Calculated properties

Q: What does r2SCAN meta-GGA give for the (010) facet of TaRu₃Co₂Al₄ (Amm2, orthorhombic) (4.2 Å thick film)?
A: The total magnetic moment per atom is 0.36 μB per atom.

Q: What does r2SCAN meta-GGA give for the (010) facet of Cd₂HgZn₂S₅ (Cm, monoclinic) (4.0 Å thick film)?
A: The electron affinity χ is 3.71 eV.

Task: estimate the r2SCAN meta-GGA result for substitutional Sn on the In site (SnIn) (site 1 of 4) in Mg₂In₉Ga (P4/mmm, tetragonal) (5.56% Sn substitution) (remark: doubtful: the k-mesh, or the interpolation on it, may be too coarse).
Answer: cell parameter a 4.600 Å, c lattice constant 13.83 Å, mean distance between the dopant and its 12 nearest neighbours 3.274 Å and relative change in volume per atom 0.618 %

Q: What does r2SCAN meta-GGA give for the (11-20) surface of Pb2STe (R3m) (10.6 Å film)?
A: The electron affinity χ is 3.32 eV.